Calculated properties

| formula | symmetry | case | theory | remark | result |
|---|---|---|---|---|---|
| CCr2N | No. 166 | spins alternating (11-20) planes | GGA-PBE | - | density of states within about 0.2 eV of the Fermi energy 0.975 states/eV per atom; spin polarisation of the electronic states near the Fermi level 1.16 %; largest on-site spin moment 1.649 Bohr magnetons; total energy with respect to the ferromagnetically initialized calculation 4.15 meV per Cr atom |
| IrMg3 | No. 194 | - | r²SCAN | doubtful | density of states within about 0.2 eV of the Fermi energy 0.304 states/eV per atom |
| MoSe4Ta | - | 2D slab, +2% uniaxial strain in its plane, at right angles to a shortest lattice vector | GGA-PBEsol | - | density of states within about 0.2 eV of the Fermi energy 0.596 states/eV per atom; elastic strain energy 3.250 meV per atom; σ2D (uniaxial, tensile positive) 1.837 N/m |
| Se4TaW | No. 187 | +1.5% biaxial strain in the (0001) plane | GGA-PBE | - | density of states within about 0.2 eV of the Fermi energy 0.432 states/eV per atom |
| HfTi3Si4 | Pm | -1.5% uniaxial strain along [100] | WC | - | density of states within about 0.2 eV of the Fermi energy 0.277 states/eV per atom |
| Ag3Al2In3 | No. 187 | - | BLYP | doubtful: it relaxed to a cell whose proportions differ from the given one's by over 8% | density of states within about 0.2 eV of the Fermi energy 0.421 states/eV per atom |
| Al4NiPtRu2 | No. 123 | on the lattice of Co2PtNiAl4 | GGA-PBEsol | - | density of states within about 0.2 eV of the Fermi energy 0.426 states/eV per atom |
| InAlNSb | R3m | +1.5% shear strain between [0001] and [1-100] | GGA-PBE | - | density of states within about 0.2 eV of the Fermi energy 0.245 states/eV per atom; elastic strain energy 0.339 meV per atom; τ_shear 0.334 GPa |